Computed values

Crystal & Case & Method & Remark & Result \\
\hline
exchange reaction HfF$_4$(g) + TiCl$_4$(g) → HfClF$_3$(g) + TiCl$_3$F(g) & - & collision-limit rate theory on ωB97M-V//ωB97X-D3(BJ) & not checked against measurements; no saddle was found, and the real rate may be far lower & upper limit to log₁₀ k at 100 °C (high-pressure limit, k in cm³ molecule⁻¹ s⁻¹) -9.7; upper limit to log₁₀ k at 200 °C (high-pressure limit, k in cm³ molecule⁻¹ s⁻¹) -9.6; upper limit to log₁₀ k at 300 °C (high-pressure limit, k in cm³ molecule⁻¹ s⁻¹) -9.6; upper limit to log₁₀ k at 400 °C (high-pressure limit, k in cm³ molecule⁻¹ s⁻¹) -9.6 \\
bimolecular gas-phase abstraction step SiH$_3$ + TaI$_5$ → SiH$_3$I + TaI$_4$ & - & collision theory for hard spheres 5 Å across & not checked against measurements; no saddle was found, and the real rate may be far lower & upper limit to log₁₀ k at 100 °C (high-pressure limit, k in cm³ molecule⁻¹ s⁻¹) -9.4; upper limit to log₁₀ k at 200 °C (high-pressure limit, k in cm³ molecule⁻¹ s⁻¹) -9.3; upper limit to log₁₀ k at 300 °C (high-pressure limit, k in cm³ molecule⁻¹ s⁻¹) -9.3; upper limit to log₁₀ k at 400 °C (high-pressure limit, k in cm³ molecule⁻¹ s⁻¹) -9.3 \\
gas-phase oxidative addition of HI to Co(CO)$_2$(NO) to form CoHI(CO)$_2$(NO) & - & collision-limit rate theory on r2SCAN-D4//ωB97X-D3(BJ) & the same calculation in ωB97M-V missed its lab check on rates; no saddle was found, and the real rate may be far lower; spin-contaminated; one step's saddle wasn't found in DFT; may be far slower at low pressure; the path may end in a higher isomer of the product & upper limit to log₁₀ k at 100 °C (high-pressure limit, k in cm³ molecule⁻¹ s⁻¹) -9.6; upper limit to log₁₀ k at 200 °C (high-pressure limit, k in cm³ molecule⁻¹ s⁻¹) -9.5; upper limit to log₁₀ k at 300 °C (high-pressure limit, k in cm³ molecule⁻¹ s⁻¹) -9.5; upper limit to log₁₀ k at 400 °C (high-pressure limit, k in cm³ molecule⁻¹ s⁻¹) -9.4 \\
the gas-phase protolysis NiCl2 + N2H4 → Ni(NH2NH)Cl + HCl & - & collision-limit rate theory on PW6B95-D3(BJ)//ωB97X-D3(BJ) & the same calculation in ωB97M-V missed its lab check on rates; no saddle was found, and the real rate may be far lower; a ground state's spin is unsure; the pair may be trapped as a complex & upper limit to log₁₀ k at 100 °C (high-pressure limit, k in cm³ molecule⁻¹ s⁻¹) -15.7; upper limit to log₁₀ k at 200 °C (high-pressure limit, k in cm³ molecule⁻¹ s⁻¹) -14.1; upper limit to log₁₀ k at 300 °C (high-pressure limit, k in cm³ molecule⁻¹ s⁻¹) -13.1; upper limit to log₁₀ k at 400 °C (high-pressure limit, k in cm³ molecule⁻¹ s⁻¹) -12.4 \\
the gas-phase ligand exchange NbI5 + BH3 → NbHI4 + BH2I & - & collision-limit rate theory on PW6B95-D3(BJ)//ωB97X-D3(BJ) & not checked against measurements; no saddle was found, and the real rate may be far lower; one step's saddle wasn't found in DFT & upper limit to log₁₀ k at 100 °C (high-pressure limit, k in cm³ molecule⁻¹ s⁻¹) -10.6; upper limit to log₁₀ k at 200 °C (high-pressure limit, k in cm³ molecule⁻¹ s⁻¹) -10.1; upper limit to log₁₀ k at 300 °C (high-pressure limit, k in cm³ molecule⁻¹ s⁻¹) -9.8; upper limit to log₁₀ k at 400 °C (high-pressure limit, k in cm³ molecule⁻¹ s⁻¹) -9.6 \\
exchange reaction Zn(C$_2$H$_5$)$_2$(g) + AlH$_3$(g) → ZnH(C$_2$H$_5$)(g) + AlH$_2$(C$_2$H$_5$)(g) & - & collision-limit rate theory on PBE0-D3(BJ)//ωB97X-D3(BJ) & not checked against measurements; no saddle was found, and the real rate may be far lower & upper limit to log₁₀ k at 100 °C (high-pressure limit, k in cm³ molecule⁻¹ s⁻¹) -9.3; upper limit to log₁₀ k at 200 °C (high-pressure limit, k in cm³ molecule⁻¹ s⁻¹) -9.3; upper limit to log₁₀ k at 300 °C (high-pressure limit, k in cm³ molecule⁻¹ s⁻¹) -9.3; upper limit to log₁₀ k at 400 °C (high-pressure limit, k in cm³ molecule⁻¹ s⁻¹) -9.2 \\
exchange reaction TiF$_4$(g) + BH$_3$(g) → TiHF$_3$(g) + BH$_2$F(g) & - & collision-limit rate theory on PW6B95-D3(BJ)//ωB97X-D3(BJ) & not checked against measurements; no saddle was found, and the real rate may be far lower & upper limit to log₁₀ k at 100 °C (high-pressure limit, k in cm³ molecule⁻¹ s⁻¹) -13.8; upper limit to log₁₀ k at 200 °C (high-pressure limit, k in cm³ molecule⁻¹ s⁻¹) -12.6; upper limit to log₁₀ k at 300 °C (high-pressure limit, k in cm³ molecule⁻¹ s⁻¹) -11.7; upper limit to log₁₀ k at 400 °C (high-pressure limit, k in cm³ molecule⁻¹ s⁻¹) -11.1 \\
exchange reaction ScCl$_3$(g) + Al(CH$_3$)$_3$(g) → Sc(CH$_3$)Cl$_2$(g) + Al(CH$_3$)$_2$Cl(g) & - & collision-limit rate theory on ωB97M-V//ωB97X-D3(BJ) & not checked against measurements; no saddle was found, and the real rate may be far lower; the pair may be trapped as a complex & upper limit to log₁₀ k at 100 °C (high-pressure limit, k in cm³ molecule⁻¹ s⁻¹) -13.9; upper limit to log₁₀ k at 200 °C (high-pressure limit, k in cm³ molecule⁻¹ s⁻¹) -12.6; upper limit to log₁₀ k at 300 °C (high-pressure limit, k in cm³ molecule⁻¹ s⁻¹) -11.8; upper limit to log₁₀ k at 400 °C (high-pressure limit, k in cm³ molecule⁻¹ s⁻¹) -11.2 \\
homogeneous gas reaction in which AlCl₃ and BH₃ swap ligands to yield AlHCl₂ and BH₂Cl & - & collision-limit rate theory on PW6B95-D3(BJ)//ωB97X-D3(BJ) & not checked against measurements; no saddle was found, and the real rate may be far lower & upper limit to log₁₀ k at 100 °C (high-pressure limit, k in cm³ molecule⁻¹ s⁻¹) -14.3; upper limit to log₁₀ k at 200 °C (high-pressure limit, k in cm³ molecule⁻¹ s⁻¹) -13.0; upper limit to log₁₀ k at 300 °C (high-pressure limit, k in cm³ molecule⁻¹ s⁻¹) -12.1; upper limit to log₁₀ k at 400 °C (high-pressure limit, k in cm³ molecule⁻¹ s⁻¹) -11.5 \\
gas-phase ligand exchange CoCp2 + AlCl3 → CoCpCl + AlCpCl2 & - & collision-limit rate theory on r2SCAN-D4//ωB97X-D3(BJ) & not checked against measurements; no saddle was found, and the real rate may be far lower; needs a change of spin, so may be far slower & log10 of an upper bound on the rate constant in cm³ molecule⁻¹ s⁻¹ (100 °C, quartet path, high-pressure limit) -20.5; log10 of an upper bound on the rate constant in cm³ molecule⁻¹ s⁻¹ (200 °C, quartet path, high-pressure limit) -17.7; log10 of an upper bound on the rate constant in cm³ molecule⁻¹ s⁻¹ (300 °C, quartet path, high-pressure limit) -15.9; log10 of an upper bound on the rate constant in cm³ molecule⁻¹ s⁻¹ (400 °C, quartet path, high-pressure limit) -14.7 \\
gas-phase reaction Si(CH3)2(N(CH3)2)2 + Si(O)(OSiH3)2 → Si(CH3)2(N(CH3)2)(OSi(OSiH3)2(N(CH3)2)) & second reactant: a molecular model of a silanone, which is an Si=O; surface modeled: silica & collision theory for hard spheres 5 Å across & not checked against measurements; no saddle was found, and the real rate may be far lower & upper limit to log₁₀ k at 100 °C (high-pressure limit, k in cm³ molecule⁻¹ s⁻¹) -9.6; upper limit to log₁₀ k at 200 °C (high-pressure limit, k in cm³ molecule⁻¹ s⁻¹) -9.5; upper limit to log₁₀ k at 300 °C (high-pressure limit, k in cm³ molecule⁻¹ s⁻¹) -9.5; upper limit to log₁₀ k at 400 °C (high-pressure limit, k in cm³ molecule⁻¹ s⁻¹) -9.5 \\
gas-phase ligand-exchange reaction Al(CH$_3$)$_2$Cl + SiH$_3$N(CH$_3$)$_2$ → Al(N(CH$_3$)$_2$)(CH$_3$)$_2$ + SiH$_3$Cl & - & collision-limit rate theory on PBE0-D3(BJ)//ωB97X-D3(BJ) & not checked against measurements; no saddle was found, and the real rate may be far lower & upper limit to log₁₀ k at 100 °C (high-pressure limit, k in cm³ molecule⁻¹ s⁻¹) -15.6; upper limit to log₁₀ k at 200 °C (high-pressure limit, k in cm³ molecule⁻¹ s⁻¹) -14.5; upper limit to log₁₀ k at 300 °C (high-pressure limit, k in cm³ molecule⁻¹ s⁻¹) -13.8; upper limit to log₁₀ k at 400 °C (high-pressure limit, k in cm³ molecule⁻¹ s⁻¹) -13.3 \\